Simulation summary

- Si(100)-(2×1), with one OH and one H on each dimer, and every OH on the same side of the row, S atom (in O2S; bonded to 2 O) of reacted SO2 (inserted into a surface Si-Si bond), coverage 0.85 per nm²: HSE06 ΔSCF on r2SCAN+rVV10 geometries (remark: not checked against measurements; the surface is metastable, as it has a lower form; other products may be lower; less sure, as electrons probably drifted into a level that the hole pulls down) core-level S 2p3/2 binding-energy shift (relative to S bonded to 2 O in gaseous SO2) -5.46 eV